crystal	space group	system	measured	functional	remark	result
lanthanum yttrium silver oxide (LaYAg2O2)	Imma	-	-	r²SCAN	-	N(E) within ~0.4 eV of E_F 0.205 states/eV per atom; ΔE_mix vs. P4/nmm LaAgO and P4/nmm YAgO 5.669 meV per atom
niobium molybdenum arsenide (NbMo3As6)	Cm	B_i× defect, 30-atom cell	-	r²SCAN	-	N(E) within ~0.4 eV of E_F 0.397 states/eV per atom
SrPdAg4	F-43m	La substituting for Sr, 1 in 4	-	PBEsol	doubtful: the average over energy may be far from the value at the Fermi level itself, and can even change the other way	N(E) within ~0.4 eV of E_F 0.343 states/eV per atom
copper indium manganese selenide (CuIn4MnSe8)	R3m	Vac_In× defect (4-fold site), 28-atom cell	-	r²SCAN	-	N(E) within ~0.4 eV of E_F 0.490 states/eV per atom; spin polarisation in the vicinity of the Fermi level 28.97 %; net μ_spin per cell 5.247 μB; highest spin magnetic moment among all atomic sites 4.035 μB
AsP	R-3m	S substituting for P, 1 in 26	-	rVV10	-	N(E) within ~0.4 eV of E_F 0.214 states/eV per atom
lanthanum yttrium gold silicide (LaYAuSi3)	Fmmm	-	-	r2SCAN+SOC	-	N(E) within ~0.4 eV of E_F 0.327 states/eV per atom
cubic SrNiO3	-	-	-	HSE06	doubtful	N(E) within ~0.4 eV of E_F 0.260 states/eV per atom; highest spin magnetic moment among all atomic sites 1.034 μB
intermetallic Ni2AuIn2	P3m1	Vac_Au× defect (11-fold site), 30-atom cell	-	r2SCAN+rVV10	-	N(E) within ~0.4 eV of E_F 0.577 states/eV per atom
intermetallic IrAgCu2Al4	P3m1	O_i× defect, 32-atom cell	-	HSE06	-	N(E) within ~0.4 eV of E_F 0.217 states/eV per atom
rubidium calcium silver fluoride (Rb2CaAgF6)	P4/mmm	Vac_Rb× defect, 30-atom cell	-	LDA	-	N(E) within ~0.4 eV of E_F 0.233 states/eV per atom
intermetallic Sc2PdAu	P4/mmm	-	-	HSE06	-	N(E) within ~0.4 eV of E_F 0.527 states/eV per atom
Pd2Au	I4/mmm	Ga substituting for Au, 1 in 9	-	PBEsol	-	N(E) within ~0.4 eV of E_F 1.097 states/eV per atom
intermetallic ZrCu2Sn	P63/mmc	Cu_Sn× defect, 32-atom cell	-	PBEsol	-	N(E) within ~0.4 eV of E_F 0.236 states/eV per atom
zirconium titanium nitride (Zr3Ti4N7)	R-3m	C_N defect (site 4 of 4), 4.76% C	-	r2SCAN+rVV10	-	N(E) within ~0.4 eV of E_F 0.369 states/eV per atom
intermetallic HfTi2Ga2	P4/mbm	Hg_Ga defect, 25% Hg	-	r²SCAN	-	N(E) within ~0.4 eV of E_F 0.974 states/eV per atom
Y5Ir3	Cc	neutral Ir-on-Y antisite (5-fold site), 32-atom cell	-	HSE06	-	N(E) within ~0.4 eV of E_F 0.452 states/eV per atom
strontium rhodium phosphide (SrRh2P2)	I4/mmm	As_P defect, 1 in 10	-	HSE06	-	N(E) within ~0.4 eV of E_F 0.450 states/eV per atom
TaPtZn2	P4mm	W substituting for Ta, 1 in 8	-	HSE03	-	N(E) within ~0.4 eV of E_F 0.257 states/eV per atom
NbMoN2	Pmma	-	-	r²SCAN	-	N(E) within ~0.4 eV of E_F 0.416 states/eV per atom
Ta2FeIr2NiZn2	P-4m2	Al substituting for Zn, 1 in 8	-	r²SCAN	-	N(E) within ~0.4 eV of E_F 0.458 states/eV per atom
intermetallic Sr5Ag3	Fmmm	La_Sr defect (4-fold site), 1 in 20	-	PBEsol	-	N(E) within ~0.4 eV of E_F 0.765 states/eV per atom
intermetallic V5Al4	I4/mmm	-	-	r2SCAN+SOC	-	N(E) within ~0.4 eV of E_F 0.599 states/eV per atom
NbW4CN4	P3m1	-	-	LDA	-	N(E) within ~0.4 eV of E_F 0.384 states/eV per atom
RuCo2	Immm	-	-	HSE06	-	N(E) within ~0.4 eV of E_F 0.747 states/eV per atom
intermetallic VCr2Pt8	Immm	-	-	PBEsol+SOC	-	N(E) within ~0.4 eV of E_F 0.884 states/eV per atom; highest spin magnetic moment among all atomic sites 2.501 μB; maximum magnitude of the site-projected orbital moment 0.045 μB
B1 ScSe	-	Te_Se defect, 1 in 16	-	HSE06	-	N(E) within ~0.4 eV of E_F 0.512 states/eV per atom
U2Ir2In	P4/mbm	-	-	EV93	-	N(E) within ~0.4 eV of E_F 1.884 states/eV per atom; spin polarisation in the vicinity of the Fermi level 50.71 %; highest spin magnetic moment among all atomic sites 1.450 μB
D03 Mn3Si	-	-	ordered moment = 0.2 μB (Heusler type, for Mn, Mn II site, approximate)	HSEsol	doubtful: the run may have ended in a false, metastable or unconverged electronic or spin state	N(E) within ~0.4 eV of E_F 0.317 states/eV per atom; spin polarisation in the vicinity of the Fermi level -90.75 %; highest spin magnetic moment among all atomic sites 1.166 μB
γ-Ti3O5	-	P_O defect (site 1 of 3), 1 in 20	-	HSE06	-	N(E) within ~0.4 eV of E_F 0.152 states/eV per atom
scandium titanium zinc nitride (Sc2TiZnN)	P4/mmm	N_i× defect, 30-atom cell	-	PBEsol	-	N(E) within ~0.4 eV of E_F 0.531 states/eV per atom
Mo3VS3Te5	P1	-	-	HSE06	-	N(E) within ~0.4 eV of E_F 0.225 states/eV per atom
IrPtGe2Si2	C2/m	-	-	LDA	-	N(E) within ~0.4 eV of E_F 0.250 states/eV per atom